At the optB88-vdW//r2SCAN+rVV10 level, H2 adsorbed on TiN(111), with a full layer of O in the places of the next N, and H on one O in three, carrying the product of O-H* + Ru(tmm)(CO)3 → O-Ru(CO)3(tmm·H)* (0.93 nm² supercell) (remark: not checked against measurements; the precursor's own reaction is doubtful; the reference surface relaxed to a lower form) shows an adsorption energy for molecular (undissociated) adsorption, negative if favourable of -0.14 eV.

According to transition-state theory on r2SCAN+rVV10, the reaction [C5H4N]* + Mo(cht)(CO)3 → [C5H4N]Mo(cht)(CO)2* + CO (Mo(cht)(CO)3 = tricarbonyl(cycloheptatriene)molybdenum) at a full inhibitor layer of pyridine (bound by pyridine → C5H4N* + ½ H2; 4.7 per nm²) on W (110), bare (1.48 nm² slab cell, gas phase at 10 Pa) (remark: not checked against measurements; a higher saddle may lie on the way; a spectator ligand has slipped on or left its metal; an unconfirmed saddle; with estimated vibrations) has a log10 of the attempt frequency for reaction from the adsorbed state in s⁻¹ at 250 °C of 9.4 and a log10 of the first-order rate constant for reaction of the adsorbed species, in s⁻¹, at 250 °C of -13.6.

At the ωB97M-V//r2SCAN+rVV10 level, the reaction O-H* + Hf(NMe2)4 → O-Hf(NMe2)3* + HNMe2 (Hf(NMe2)4 = tetrakis(dimethylamido)hafnium) at a full inhibitor layer of p-toluidine (bound by toluidine + OH* → C7H8N* + H2O; 4.2 per nm²) on amorphous HfO$_{2}$ surface with an OH density of 6.7 nm⁻² (1.19 nm² supercell) (remark: not checked against measurements; from a constrained structure, not a true saddle; one patch of a glass that a learned potential made) shows an E$_{TS}$ relative to the separated reactants of 4.94 eV, an E$_{a}$ from the adsorbed state of 5.71 eV and an E$_{TS}$(inhibited) − E$_{TS}$(uninhibited), each at its best site of 7.07 eV.

At the ωB97M-V//r2SCAN+rVV10 level, the reaction O-H* + Hf(MeCp)2Me(OMe) → O-Hf(MeCp)2(OMe)* + CH4 (Hf(MeCp)2Me(OMe) = methoxo(methyl)bis(methylcyclopentadienyl)hafnium) on amorphous SiO$_{2}$ after drying, with exposed, strained Si and a free OH coverage of 1.4 per nm² (1.45 nm² supercell) (remark: not checked against measurements; one patch of a glass that a learned potential made; the slab has a lower form) shows a final-state energy with products adsorbed, relative to reactants at infinite separation of -2.72 eV, an energy of the separated products relative to the separated reactants of -2.56 eV, a net reaction energy with reactants and products at infinite separation and the surface annealed of -2.76 eV and a by-product desorption energy of 0.16 eV.

According to rev-vdW-DF2//r2SCAN+rVV10, an inhibitor layer of benzenethiol (bound by PhSH → C6H5S* + ½ H2) on Ru (0001), bare (1.57 nm² supercell) (remark: r2SCAN+rVV10 missed its lab check on layers' densities and losses) has a differential adsorption reaction energy per molecule, 0 → 0.6 molecules/nm² (negative = exothermic) of -4.14 eV.

According to rev-vdW-DF2//r2SCAN+rVV10, the reaction Hf(NMe2)4 → C8H23HfN4* + H* (by C-H scission; Hf(NMe2)4 = tetrakis(dimethylamido)hafnium) at a full inhibitor layer of butyltrihydroxysilane (bound by Si(nBu)(OH)3 → SiC4H11O3* + ½ H2; 5.4 per nm²), less one molecule per cell, on Cu (111), bare (1.48 nm² supercell) (remark: not checked against measurements; from a constrained structure, not a true saddle; the inhibitors move aside, over an unknown barrier; the reference layer relaxed to a lower form) has an E$_{TS}$ relative to the separated reactants of 2.98 eV and an E$_{a}$ from the adsorbed state of 3.48 eV.